| Crystal | System | Functional | Remark | Result |
|---|---|---|---|---|
| GaP (F-43m) with Si on 3.12% of the P sites (7.7×10²⁰ cm⁻³) | periodic array of neutral dopants, at the undoped r2SCAN lattice, site symmetry -43m | r2SCAN | not checked against measurements | mean NN distance d_NN of Si 2.360 angstrom; magnitude of the Si off-centring from the lattice site 0.00 angstrom; mean undoped-host bond length at the substitution site 2.361 angstrom |
| AlN:Si (P6₃mc) with [Si] = 6.7×10²⁰ cm⁻³ (1.39% of Al sites) | periodic array of neutral dopants, at the undoped r2SCAN lattice, site symmetry m | r2SCAN | not checked against measurements; another form is close in energy, and other methods may prefer it | mean NN distance d_NN of Si 1.832 angstrom; minimum nearest-neighbor bond length d_min of Si 1.802 angstrom; longest bond length around Si 1.912 angstrom; magnitude of the Si off-centring from the lattice site 0.21 angstrom; net magnetic moment per dopant 1 μ_B; mean undoped-host bond length at the substitution site 1.891 angstrom |